With r2SCAN, we obtain for PtCu$_{5}$ (P4/mmm) an electronic DOS in a window of about ±0.2 eV centered on the Fermi energy of 0.320 states/eV per atom.

With optB88-vdW, we obtain for PdAu$_{4}$Ag$_{3}$ (I4/mmm) an electronic DOS in a window of about ±0.2 eV centered on the Fermi energy of 0.318 states/eV per atom.

Calculations on wolfram (W) (Cccm) with LDA (VWN) yield an electronic DOS in a window of about ±0.2 eV centered on the Fermi energy of 0.995 states/eV per atom.

Calculations on a two-dimensional crystal of GeSeTe (in-plane ε$_{xx}$ = ε$_{yy}$ = -1%) with WC yield an electronic DOS in a window of about ±0.2 eV centered on the Fermi energy of 0.541 states/eV per atom.

With HSE06, we obtain for LaAu (R-3m) an electronic DOS in a window of about ±0.2 eV centered on the Fermi energy of 0.820 states/eV per atom and an average Fermi velocity of 5.098 10⁵ m/s.

With PBEsol, we obtain for Y$_{3}$Ni$_{2}$Zn$_{3}$ (P$\bar{6}$2m) an electronic DOS in a window of about ±0.2 eV centered on the Fermi energy of 0.632 states/eV per atom.

With SCAN, we obtain for Nb3Si2 (P4/mbm) (-3% biaxial strain in the (110) plane) an electronic DOS in a window of about ±0.2 eV centered on the Fermi energy of 0.641 states/eV per atom, an E(ε) − E(0) of 36.34 meV atom⁻¹ and an average in-plane stress (tensile positive) of -12.34 GPa.

Calculations on Nb$_{3}$Ru (Cmcm) ((001) plane strained biaxially by +1%) with OFR2 yield an electronic DOS in a window of about ±0.2 eV centered on the Fermi energy of 0.605 states/eV per atom.

Calculations on Sc$_{4}$FeZn (P4/mmm) (cell parameters taken from Ti$_{4}$FeZn) with PBEsol yield an electronic DOS in a window of about ±0.2 eV centered on the Fermi energy of 1.205 states/eV per atom.

With HISS, we obtain for Ba$_{3}$Ag$_{2}$Bi$_{4}$ (C2/m) (cell parameters taken from Ba$_{3}$Ag$_{2}$Sb$_{4}$) (remark: doubtful: a control may not isolate what it is meant to, or may not be quite as described) an electronic DOS in a window of about ±0.2 eV centered on the Fermi energy of 0.119 states/eV per atom.

Calculations on Mn$_{2}$GeAl (P4/mmm) with PBEsol+SOC yield an electronic DOS in a window of about ±0.2 eV centered on the Fermi energy of 1.047 states/eV per atom, a maximum site-projected spin moment of 1.298 μB and a maximum absolute site-resolved orbital moment m$_{orb}$ of 0.028 μB.

With PBEsol+SOC, we obtain for TbPdC$_{2}$ (Amm2) an electronic DOS in a window of about ±0.2 eV centered on the Fermi energy of 2.065 states/eV per atom, a maximum site-projected spin moment of 5.588 μB and a maximum absolute site-resolved orbital moment m$_{orb}$ of 1.843 μB.

With r2SCAN, we obtain for TaSe2 (Fmm2) (+2% biaxial strain in the (010) plane) an electronic DOS in a window of about ±0.2 eV centered on the Fermi energy of 0.809 states/eV per atom and an average Fermi velocity of 2.597 10⁵ m/s.

With HSE06, we obtain for Gd$_{2}$Rh$_{3}$Al (R$\bar{3}$m) an electronic DOS in a window of about ±0.2 eV centered on the Fermi energy of 0.307 states/eV per atom, a spin polarisation in the vicinity of the Fermi level of 18.44 %, a shear modulus (VRH average) of 48.57 GPa, a polycrystalline Young's modulus (Hill) of 129.7 GPa, an elastic constant C$_{11}$ of 223.8 GPa and an elastic constant C$_{12}$ of 61.13 GPa.

Calculations on Hf$_{3}$NbCN$_{2}$ (Imm2) (+0.5% [001] uniaxial strain) with PBEsol yield an electronic DOS in a window of about ±0.2 eV centered on the Fermi energy of 0.431 states/eV per atom, an E(ε) − E(0) of 0.357 meV atom⁻¹ and a uniaxial tensile stress (negative in compression) of 1.988 GPa.

Calculations on AlAuB$_{4}$ (P6/mmm) (under 3 GPa) with LDA yield an electronic DOS in a window of about ±0.2 eV centered on the Fermi energy of 0.151 states/eV per atom.

Experimentally, NpSb2 (LaSb2 type, Cmce) has an ordered moment of 1.9 μB (for Np). Calculations on neptunium diantimonide (NpSb$_{2}$) (P4/nmm) with LDA (remark: not the ground state) yield an electronic DOS in a window of about ±0.2 eV centered on the Fermi energy of 3.167 states/eV per atom, a spin polarisation in the vicinity of the Fermi level of 84.36 % and a maximum site-projected spin moment of 3.169 μB.

With r2SCAN, we obtain for Sn$_{6}$GeSi$_{3}$ (R3m) ((0001) biaxial strain, ε$_{∥}$ = +3%, ε$_{⊥}$ = 0) (remark: doubtful: the k-mesh, or the interpolation on it, may be too coarse) an electronic DOS in a window of about ±0.2 eV centered on the Fermi energy of 0.071 states/eV per atom.

With AM05, we obtain for Mo$_{6}$PtNi$_{2}$ (P$\bar{3}$m1) an electronic DOS in a window of about ±0.2 eV centered on the Fermi energy of 1.076 states/eV per atom.

With WC, we obtain for ZrRhPdAg (Pmmm) (cell parameters taken from ZrRhPdCu) an electronic DOS in a window of about ±0.2 eV centered on the Fermi energy of 0.192 states/eV per atom and an average Fermi velocity of 4.168 10⁵ m/s.

Calculations on TiMoCN (R3m) (under 9 GPa) with PBEsol yield an electronic DOS in a window of about ±0.2 eV centered on the Fermi energy of 0.376 states/eV per atom and an average Fermi velocity of 5.539 10⁵ m/s.

Calculations on Sc4RuCo (I422) (at 6 GPa) with r2SCAN yield an electronic DOS in a window of about ±0.2 eV centered on the Fermi energy of 0.897 states/eV per atom.

With MS2, we obtain for RbMgInTe$_{2}$ (Cmme) (cell parameters taken from RbMgAuTe$_{2}$) an electronic DOS in a window of about ±0.2 eV centered on the Fermi energy of 0.395 states/eV per atom.

Calculations on MgRuCuZn (Pmmm) with LAK yield an electronic DOS in a window of about ±0.2 eV centered on the Fermi energy of 0.400 states/eV per atom and an average Fermi velocity of 4.675 10⁵ m/s.